Simulation summary

- baddeleyite (zirconia), Cl-Si pair (Cl_O–Si_Zr): HSE06 metastable (1+/0) CTL below the CBM 0.28 eV